{"compound": "Cd4SSe2Te", "space_group": "Pma2", "system": "Al substituting for Cd (next to 1 S, 1 Se and 2 Te), 1 in 16", "method": "HSE06", "substitution energy [eV]": 0.63}